First-principles data

uncovered W(110) surface, reaction OH* → O* + H* (ligand's decomposition on a metal; following H2O → OH* + H), 1.13 nm² surface cell | RPBE//r²SCAN+rVV10 (remark: not checked against measurements) | reaction energy: -1.21 eV
a-Al2O3 on a-In3GaZn2O8, O atom (bonded to 1 Ga at 1.84 Å, 1 Zn at 1.96 Å and 1 In at 2.05 Å; 1.5 Å from the defect's centre; 5.9 Å into the amorphous In3GaZn2O8 from the interface) at an O vacancy (charge 0; 6.8 Å into the amorphous In3GaZn2O8 from the interface) in a stack | hybrid DFT (HSE06) (remark: one small model of the interface; includes a wider rearrangement of the stack; atoms move off their sites) | intrinsic-atomic-orbital (IAO) charge of O (ground state): -0.97 e
α-quartz SiO2 in P3_221, F_O-Zr_Si associate, charge 0, spin 1/2, about C1 symmetry, nucleus: F with 1 Si at 1.69 Å and 1 Zr at 2.24 Å, part of the defect, 2.24 Å from the atom with the most spin | hybrid DFT (HSE06) (remark: this charge is never the stable one; in a test radical the isotropic part was over 25% off the all-electron value) | isotropic ¹⁹F hyperfine coupling a: 527 MHz | axial ¹⁹F hyperfine coupling b (A∥ = a + 2b): 123 MHz
amorphous oxide with a metal composition of In:Ga:Zn = 2:1:3, O atom (bonded to 1 In, 1 Ga and 2 Zn at 1.98 to 2.18 Å), defect-free, melt-quenched sample 6 | DFT (r2SCAN) (remark: such values missed their lab check; a learned potential made the glass) | quadrupole coupling C_Q of ¹⁷O: 4.37 MHz | field-gradient asymmetry η: 0.43
first transition state in the aqueous cleavage of the Si-Si bond of Si(OH)3-SiH2PH2 (a cluster model of phosphorus-doped silicon) by HF2⁻, 3 further explicit waters, etchant at 1 mol/L, associative path; at this point: Si-F forms and H transfer | B3LYP-D4/C-PCM | Si-Si distance (bond to the leaving group): 2.328 Å | magnitude of the imaginary frequency: 138 cm-1 | Si-F distance (forming bond): 2.271 Å | angle between the forming bond and the bond to the leaving group: 75 degrees
ordered Hf0.5Zr0.5O2 in Pc, N_O-Sr_Hf associate, polar orthorhombic phase, Hf and Zr in alternate (001) planes, charge 0, spin 1/2, on the O site with 2 Hf and 1 Zr at a mean 2.11 Å, about C1 symmetry, nucleus: Hf with 7 O at 1.99 to 2.64 Å and 1 N at 2.17 Å, 2.17 Å from the atom with the most spin | hybrid DFT (HSE06) (remark: the isotropic part lacks core polarization) | principal ¹⁷⁷Hf hyperfine value (smallest in size): -13.4 MHz | principal ¹⁷⁷Hf hyperfine value (middle in size): -15.5 MHz | principal ¹⁷⁷Hf hyperfine value (largest in size): -16.7 MHz
Si adatom on bare InP(110) | r²SCAN+rVV10 (remark: this method missed its lab check on barriers; the adatom is metastable, as it's lower once it enters or rearranges the surface; a lower route may have been missed) | hopping diffusion barrier in the second easiest direction: 0.786 eV
reaction ZrCp2Cl* → ZrCp2* + Cl* on Si-terminated ZrSi2(021) (axes c < a < b) | harmonic transition-state theory on r²SCAN+rVV10//rev-vdW-DF2 (remark: the same calculation in rev-vdW-DF2 missed its lab check on barriers) | log10 of the forward rate constant in s⁻¹ (200 °C): 4.7 | log10 of the forward rate constant in s⁻¹ (300 °C): 6.1 | log10 of the forward rate constant in s⁻¹ (400 °C): 7.1 | log10 of the backward rate constant in s⁻¹ (300 °C, per site at unit coverages): 1.6
pristine (001) facet of anatase TiO2, etch step (*Cl)2(*O)TiCl2 → the surface without it + TiCl4(g) (TiCl4 leaving; once the site has reacted with 4 HCl), 1.28 nm² surface cell | rev-vdW-DF2//r²SCAN+rVV10 (remark: not checked against measurements; it's only for a move to another site; the saddle may be that of another motion; the surface is metastable, as it has a lower form) | activation barrier: 1.06 eV | reverse barrier (from the adsorbed products): 0.13 eV
gaseous AlH(OiPr), name: hydrido(isopropoxo)aluminium | binary-encounter-Bethe (BEB) theory on G0W0 levels//ωB97X-D3(BJ) (remark: not checked against measurements) | total electron-impact ionization cross section at 8 eV: 0.0112 Å² | total electron-impact ionization cross section at 10 eV: 0.359 Å² | total electron-impact ionization cross section at 12 eV: 0.873 Å² | total electron-impact ionization cross section at 15 eV: 2.41 Å² | total electron-impact ionization cross section at 20 eV: 5.67 Å² | total electron-impact ionization cross section at 30 eV: 10.2 Å²
gaseous ScH(tBu)2⁻, doublet, rearranged, anion of: bis(tert-butyl)hydridoscandium | ωB97X-D3(BJ) | Hirshfeld charge on the Sc atom: 0.11 e | Hirshfeld spin population on the Sc atom: 0.86
2H-WS2 in P63/mmc, vacancy of W next to interstitial H, 2H polytype, at the measured lattice, charge 0, Cs symmetry, local vibrational mode: the highest of 3, mainly a stretch of S-H | DFT (PBEsol) | harmonic wavenumber: 2411 cm-1
Si dangling bond (backed by two O and one Si) with added SH near the interface of SiO2 on Si0.75Ge0.25(110) strained to Si, 1.4 Å deep in a-SiO2, measured from interface 1 | hybrid DFT (HSE06) (remark: one site in one model; its depth differs with its charge) | net spin moment (charge state 0): 0.00 μB
cubic BAs in F-43m, C on As's site next to a vacancy of B, charge 0, C3v symmetry, local vibrational mode: the 3rd highest of 5, mostly of atoms other than the defect's C, 2-fold degenerate, in a phonon gap | PBEsol at r²SCAN's lattice (remark: its lab check passed, but had no case like this; another spin is lower in r2SCAN) | harmonic wavenumber (64-site cell, one k-point): 528 cm-1
bare Ru(0001), N atom (bonded to 3 C and Al) of intact adsorbed AlH3(NMe3), coverage 0.99 per nm² | r²SCAN ΔSCF on r²SCAN+rVV10 geometries (remark: not checked against measurements; the hole is probably overscreened in this small cell) | core-level N 1s binding-energy shift (relative to N bonded to 3 C and Al in gaseous AlH3(NMe3), after adding the adsorbate-free surface's work function): 0.70 eV | final-state (screening) part of the N 1s shift (relative to N bonded to 3 C and Al in gaseous AlH3(NMe3), after adding the adsorbate-free surface's work function): -1.62 eV
surface reaction HCOOH* → HCO* + OH* on the (111) facet of Rh precovered with 1.9 acac nm⁻², 1.57 nm² cell, acac: acetylacetonate | harmonic transition-state theory on RPBE//rev-vdW-DF2 | log10 of the forward rate constant in s⁻¹ (200 °C): 5.3 | log10 of the forward rate constant in s⁻¹ (300 °C): 6.4 | log10 of the forward rate constant in s⁻¹ (400 °C): 7.3 | log10 of the backward rate constant in s⁻¹ (300 °C, per site at unit coverages): 9.9
Ni substituting for Al at the coincidence interface of Al-terminated θ-CuAl2(001) with O-terminated α-quartz SiO2(0001), one solute atom per 1.08 nm², matched at 3:5 surface cells, rotated by 15°, SiO2 strained by 3.5% and -0.4% | RPBE (remark: the same calculation in r2SCAN missed its lab check; an idealized interface, with no sites tried inside the SiO2; the partner has distorted; may depend strongly on the coverage; the conductor would break within itself first; the fracture surfaces are metastable; the bare oxygen-rich face may have a lower form) | Rice-Wang change in the work of separation per solute atom (negative if embrittling) (solute on the CuAl2 fracture surface): 0.48 eV
m-ZrO2, Ga_Zr-Sc_Zr associate, charge -1, spin 1/2, about C1 symmetry, nucleus: Zr with 7 O at 2.05 to 2.27 Å, 3.68 Å from the atom with the most spin | hybrid DFT (HSE06) (remark: this charge is never the stable one) | quadrupole coupling eQVzz/h of ⁹¹Zr: -24.6 MHz | field-gradient asymmetry η: 0.31 | net spin on the atom (in its Voronoi cell): -0.001 electrons | net d spin on the atom (in its PAW sphere): -0.001 electrons
gas-phase ion-pair formation e⁻ + Co(CO)2(NO)(SMe2) → Co(CO)2(SMe2)⁺ + NO⁻ + e⁻ | B2GP-PLYP-D3(BJ)//ωB97X-D3(BJ) (remark: not checked against measurements) | thermochemical threshold energy at 0 K: 7.70 eV
bilayer PtS2 in antiparallel alignment as it slides from the AbC AcB to the AbC BaC configuration, 4 GPa pressure applied perpendicular to the layers, first letter is the lowest site, anion sites in capitals | optB86b-vdW (remark: not checked against measurements) | peak interlayer shear stress: 1275 MPa
interstitial C near the polar-face SiO2/4H-SiC interfaces, model 3, C-face (000-1) 4H-SiC/a-SiO2 interface 2, 5.0 Å into the SiO2, 1 O + 1 Si bonds when charged +2, 1 O + 2 Si bonds when charged -2 | TASK (remark: one site in one model; one charge is only metastable; includes a wider rearrangement of the stack; not converged with the cell's size; the same calculation in HSE06 missed its lab check) | transition level above valence band of 4H-SiC (+2/0): -0.03 eV
gaseous W(CO)3, name: tricarbonyltungsten | binary-encounter-Bethe (BEB) theory on G0W0 levels//ωB97X-D3(BJ) (remark: not checked against measurements) | total electron-impact ionization cross section at 8 eV: 0.0232 Å² | total electron-impact ionization cross section at 10 eV: 1.07 Å² | total electron-impact ionization cross section at 12 eV: 2.11 Å² | total electron-impact ionization cross section at 15 eV: 3.52 Å² | total electron-impact ionization cross section at 20 eV: 6.87 Å² | total electron-impact ionization cross section at 30 eV: 11.5 Å²
free-standing (110) film of 10 cation layers cut from zinc blende (F-43m) GaN, indexed using lattice parameters 4.5, 4.5 and 4.5 Å, 2×2 simulation cell, 3 HF per 57 Å² added to each of the two surfaces | r²SCAN+rVV10 (remark: not checked against measurements) | surface stress along the cell's 6.37 Å edge (positive if tensile): -0.86 N/m | surface stress perpendicular to the cell's 6.37 Å edge (positive if tensile): -0.29 N/m | magnitude of the shear surface stress along the cell's 6.37 Å edge: 0.01 N/m
wz-AlN:Mg,Ta with 25% Mg and 12.5% Ta as percentages of all cation sites, (0001) thin film, -3% epitaxial strain, one Al30Mg12Ta6N48 SQS supercell, lowest unconstrained path found for ferroelectric switching of 48 f.u. | HSE06 on r²SCAN+rVV10 geometries (remark: not checked against measurements) | switching barrier: 73.2 meV per formula unit